{"formula": "In2Ga4Te5Se", "sg": "Cm, monoclinic", "case": "ε_biax = +1.5% in the (010) plane", "xc": "HSE06+D3", "theoretical VBM–CBM gap [eV]": 1.59}
{"formula": "Mg4SSe3", "sg": "Amm2, orthorhombic", "case": "ε_biax = +3.6% in the (001) plane", "xc": "GLLB-SC", "conduction-band effective mass [m_0]": 0.25}
{"formula": "YScTi4Co2", "sg": "Pm, monoclinic", "xc": "r2SCAN", "mean atomic volume [Å3/atom]": 17.8}
{"formula": "Ba2UMnO6", "sg": "Fm-3m, cubic", "xc": "TPSSh", "theoretical VBM–CBM gap [eV]": 0.80}
{"formula": "InGa2TeSe2", "sg": "P3m1, trigonal", "case": "ε_biax = -1% in the (0001) plane", "xc": "r2SCAN+D3(BJ)", "E(ε) − E(0) [meV per atom]": 1.912, "direction-averaged in-plane stress σ_ip (positive for tension) [GPa]": -1.036}
{"formula": "Hg3AsI3", "sg": "Pm, monoclinic", "xc": "r2SCAN", "conduction-band effective mass [m_0]": 0.08}
{"formula": "TaW3S7Se", "sg": "P3m1, trigonal", "xc": "r2SCAN+D3(BJ)", "volumetric mass density [g/cm3]": 7.712, "average nearest-neighbour interatomic distance [Å]": 2.430, "unit-cell parameter a [Å]": 3.224, "c-axis lattice parameter [Å]": 24.78, "average distance from the Ta site to its 6 nearest neighbors [Å]": 2.443}
{"formula": "Eu4MgIn3", "sg": "R-3m", "xc": "HSE06", "total magnetic moment per atom [μB/atom]": 3.56}